formula, space group, case, theory, remark, result, experiment
M'-YTaO4, P2/c, "(010) surface, 5.4 Å film", SevenNet-0 (machine-learned potential), -, surface energy per unit area 0.57 J/m2, -
FePd, R-3m, "point defect Co_Fe, 1/16 substitution", PBEsol, -, lattice parameter a 2.668 angstrom; c-axis lattice parameter 12.85 angstrom; average nearest-neighbor distance at the 12-coordinate dopant site 2.643 angstrom; per-atom volume change ΔV/V0 -0.220 %, -
CrSiTe3, R-3, "2D slab, layer count 1", r2SCAN+D3(BJ), -, magnetization M 0.60 Bohr magnetons per atom, -
NaBa6Sc, P-6m2, "neutral Na-on-Ba antisite (site 1 of 2), 24-atom cell, from the pure elements", PBE, -, defect formation energy 0.04 eV, -
HfSnS2Se2, Cm, -, PBE+D3(BJ), -, average interlayer spacing 5.975 angstrom, -
HfZrS4, C2/m, "sheet, 1 layer", PBE0@PBE, -, computed lowest direct bandgap 2.798 eV, -
GeBiSbSe4, -, 2D slab, PBEsol, doubtful, IP 5.62 eV, -
TiSeTe, -, 2D slab, HSEsol, doubtful, IP 5.61 eV, -
2H-SnS2, P-3m1, "sheet, 3 layers", r²SCAN, -, IP 6.98 eV, "SnS2 (P-3m1): ionisation energy = 6.44 eV (single crystal, 300 K, slight surface contamination, possible band bending, XPS)"
WMoN2, P3m1, -2% biaxial strain in the (0001) plane, PW91, -, "near-Fermi-level density of states (DOS, window half-width ≈ 0.4 eV) 0.384 states/eV per atom", -
GaAlAs2(11-20) slab, P3m1, 16.0 Å slab, SevenNet-l3i5 (machine-learned potential), -, surface energy per unit area 0.56 J/m2, -
Co3Pd4(100) slab, C2/m, 10.5 Å slab, LDA, -, "near-Fermi-level density of states (DOS, window half-width ≈ 0.2 eV) 1.228 states/eV per atom; electron spin polarization in an energy window around EF -75.30 %; largest local magnetic moment (spin contribution) 1.904 Bohr magnetons", -
W3MoS8, P-6m2, "neutral point defect Mo_W (site 2 of 2), pure-element reservoirs, 48-atom supercell", PET-MAD-S 1.6 (machine-learned potential), doubtful: it includes the strain energy of another functional's geometry, defect formation energy -0.19 eV, -
CsRbNi2Cl6, P-6m2, -, HSE06, doubtful: it includes the strain energy of another functional's geometry, enthalpy of mixing ΔH_mix from the P63/mmc end members CsNiCl3 and RbNiCl3 1.878 meV/atom, -
AuAg, R-3m, "point defect Cd_Au, with 6.25% cadmium", PBE, -, "near-Fermi-level density of states (DOS, window half-width ≈ 0.4 eV) 0.282 states/eV per atom", -
CdAs(010) slab, Pbca, 11.7 Å slab, PW91, -, electron affinity 4.17 eV, -
Sn4Se5S3, Cm, -, PBE, -, bulk elastic modulus 33 GPa, -
Sc2Se3(010) slab, Pnma, 5.7 Å slab, PBE, -, IP 5.90 eV, -
AlTaO4, I41md, "(110) surface, 4.6 Å film", PBEsol, -, IP 8.03 eV, -
Sc2BiO4Br, P4/mmm, -, MACE-MPA-0 (machine-learned potential), -, bulk elastic modulus 83 GPa, -
InGaAsSb, R3m, -, WC, doubtful: it includes the strain energy of another functional's geometry, heat of formation -0.09 eV atom⁻¹, -
PtNiGe2, Pmc21, -, LDA, -, lattice parameter a 3.527 angstrom; cell length b 5.928 angstrom; c-axis lattice parameter 5.460 angstrom; ρ_calc 11.61 g cm⁻³; ⟨dNN⟩ 2.372 angstrom; separation of the closest pair of atoms 2.354 angstrom, -
In, I-43m, "Mg substituting for In (site 1 of 4), 1 in 29", PBE, -, substitution energy 0.06 eV, -
CaMg2I6, C2/m, -, PBE+D3, doubtful: it includes the strain energy of another functional's geometry, heat of formation -1.51 eV atom⁻¹, -